compound  symmetry  system  functional  remark  result
Ru substituting for Se in free-standing monolayer 2H-MoSe$_2$  -  -  HSE06 hybrid DFT  a charge is only barely stable  charge state with the lowest formation energy at midgap E$_F$ 0.00 e; upper limit of the stable charge-state range 1 e; lowest thermodynamically stable charge state -1 e
isolated Pd adatom on an unsupported GaS monolayer  -  -  HSE06 hybrid DFT  -  charge state with the lowest formation energy at midgap E$_F$ 0.00 e; upper limit of the stable charge-state range 1 e; lowest thermodynamically stable charge state -1 e
Si on Ga's site in free-standing monolayer GaTe  -  -  rev-vdW-DF2  -  charge state with the lowest formation energy at midgap E$_F$ 1 e
ZrSiO$_4$  I4$_1$/amd, No. 141  Zr-site C (C$_\text{Zr}$), atoms exchanged with reservoirs of the pure elements  HSE06 hybrid DFT  a hybrid suits this metal reservoir poorly; not checked against measurements  ground-state defect charge for E$_F$ − E$_V$ = E$_g$/2 0.00 e; formation energy in the +4 charge state with the Fermi level at the valence band maximum 10.32 eV; formation energy in the +3 charge state with the Fermi level at the valence band maximum 10.69 eV; formation energy in the +2 charge state with the Fermi level at the valence band maximum 11.40 eV; formation energy in the -1 charge state with the Fermi level at the valence band maximum 17.60 eV; formation energy in the -2 charge state with the Fermi level at the valence band maximum 22.32 eV
HfZrO$_4$  P2$_1$, No. 4  As interstitial (As$_\text{i}$), ordered alloy, chemical potentials referenced to the elemental phases  rev-vdW-DF2 with HSE06 band edges  a lower state may be missing; not checked against measurements  ground-state defect charge for E$_F$ − E$_V$ = E$_g$/2 3 e
single-atom W adsorbate on free-standing monolayer 2H-WSe$_2$ at −2% biaxial strain  -  -  HSE06 hybrid DFT  -  charge state with the lowest formation energy at midgap E$_F$ 0.00 e; upper limit of the stable charge-state range 1 e; lowest thermodynamically stable charge state 0.00 e
isolated N adatom on an unsupported MoSi$_2$N$_4$ monolayer  -  -  r²SCAN+rVV10  -  charge state with the lowest formation energy at midgap E$_F$ -1 e
ScAl$_7$N$_8$  Cm, No. 8  Cl interstitial (Cl$_\text{i}$), ordered alloy, chemical potentials referenced to the elemental phases  rev-vdW-DF2 with HSE06 band edges  a lower state may be missing; not converged with the cell's size; not checked against measurements  ground-state defect charge for E$_F$ − E$_V$ = E$_g$/2 1 e
Al_ads on free-standing monolayer puckered GeSe  -  -  rev-vdW-DF2  -  charge state with the lowest formation energy at midgap E$_F$ 1 e
F adatom on a freestanding 2H-WTe$_2$ monolayer  -  -  HSE06 hybrid DFT  -  charge state with the lowest formation energy at midgap E$_F$ -1 e; upper limit of the stable charge-state range 1 e; lowest thermodynamically stable charge state -1 e
substitutional Rh on the Pt site adjacent to a Se vacancy in freestanding single-layer 1T-PtSe$_2$  -  -  rev-vdW-DF2  -  charge state with the lowest formation energy at midgap E$_F$ 0.00 e